Simulation summary

Q: What does a mean-field microkinetic model on RPBE//rev-vdW-DF2 (worse than guessing on published processes) give for thermal ALD of MoSi2 films on a (10-11)-oriented, Si-terminated hexagonal MoSi2 substrate by successive exposures to MoF6 and SiH4 (doses: 10 Pa for 2 s then 100 Pa for 10 s, with 5 s purges) (remark: this model missed its lab check; some by-products' volatility is assumed; saturation is unsure, as dense layers rebuild the surface; no growth of MoSi2; that may be false, as this functional puts deposition too far uphill; not yet steady)?
A: The net growth per cycle of molybdenum at a deposition temperature of 100 °C is 0.00 atoms/nm² and the net growth per cycle of silicon at a deposition temperature of 100 °C is 0.00 atoms/nm².

Task: estimate the a mean-field microkinetic model on r2SCAN+rVV10//rev-vdW-DF2 (worse than guessing on published processes) result for thermal ALD of Mo on Mo(110) from MoO2(acac)2, then O3 (doses: 10 Pa for 2 s then 100 Pa for 10 s, with 5 s purges, acac: acetylacetonate) (remark: this model missed its lab check; the model has no sink for the precursor's carbon, so any that stays limits growth; saturation is unsure, as dense layers rebuild the surface; no growth of Mo, with solid C favoured; that may be false, as this functional puts deposition too far uphill).
Answer: net growth per cycle of molybdenum at a deposition temperature of 100 °C 0.00 atoms/nm² and net growth per cycle of molybdenum at a deposition temperature of 300 °C 0.00 atoms/nm²

Task: estimate the a mean-field microkinetic model on optB88-vdW//rev-vdW-DF2 (worse than guessing on published processes) result for thermal ALD of Mo3Si on Si-terminated Mo3Si(110) from Mo((CH3)3CN)2(N(CH3)2)2, then Si2Cl6, then H2 (doses: 10 Pa for 2 s then 100 Pa for 10 s then 100 Pa for 10 s, with 5 s purges) (remark: this model missed its lab check; growth from the precursor alone may be false; the model has no sink for the precursor's carbon, so any that stays limits growth; saturation is unsure, as dense layers rebuild the surface; no growth of Mo3Si, with solid Si3N4 favoured; that may be false, as this functional puts deposition too far uphill; not yet steady).
Answer: net growth per cycle of molybdenum at a deposition temperature of 100 °C 0.00 atoms/nm² and net growth per cycle of silicon at a deposition temperature of 100 °C 0.061 atoms/nm²